MgO4Sn3 in #107, shear strain of +3.6% between the [110] and [001] directions
functional: r2SCAN+D3(BJ)
me*: 0.47 mₑ